crystal	system	functional	remark	result
amorphous 3:2:1 indium-gallium-zinc oxide	O atom (bonded to 1 In and 2 Ga; 3.23 Å from the defect) at an O vacancy with one H 2.8 Å away (charge -1; as H on metal; the missing O was bonded to 4 In; the metals nearest to the vacant site are In at 1.7 Å, In at 2.0 Å, In at 2.2 Å, In at 2.4 Å and Ga at 3.4 Å)	HSE06 on r²SCAN geometries	such values missed their lab check; a learned potential made the glass; it may ionize in a larger cell; metals trap two of the electrons, and in HSE06 such forms are almost never as stable as charge +1	¹⁷O quadrupole coupling C_Q (eQV_zz/h) 4.20 MHz
Ta(NH2)2F3 + NH3 → Ta(NH2)3F2 + HF (gas-phase protonolysis)	-	ωB97X-D3(BJ)	-	ΔrS(298 K, 1 bar) -8.4 J/(mol K); reaction zero-point energy change ΔE_ZPE -7.6 kJ/mol
reaction Me-amd* → CH3NC(CH3)NCH2* + H* on Ni/Si-terminated NiSi(010) (axes b < a < c)	Me-amd: N,N'-dimethylacetamidinate	rev-vdW-DF2	not checked against measurements	reaction energy for separately adsorbed reactants and products -0.35 eV
Ti(CH3NCH2)(N(CH3)2)3(ad) on the (0001) face of Ti5Si3 ending in a mixed Si–Ti layer	-	RPBE//rev-vdW-DF2	the same calculation in rev-vdW-DF2 missed its lab check; the program warned about an electronic state; some starts fell apart, so it may be short-lived	formation energy w.r.t. Ti(s) + CH4(g) + NH3(g) + H2(g) 7.50 eV